Simulation summary

crystal, system, method, remark, C 1s core-level shift relative to C bonded to 3 H and one Si in gas-phase SiMe3(NMe2) [eV]
(101)-oriented α-cristobalite SiO2 with a single-silanol surface concentration of 4.9 × 10¹⁴ cm⁻², "C atom (in C3H8Si; bonded to 3 H and Si; one of 2 alike) of the adsorbed product of the step O-SiMe3* + H → O-SiMe2(CH2)* + H2 (earlier: SiMe3(NMe2) binds at O-H and loses NMe2 as HNMe2), adsorption density 0.61 nm⁻²", HSE06 ΔSCF on r²SCAN+rVV10 geometries, not checked against measurements; the product may have lower forms, 0.04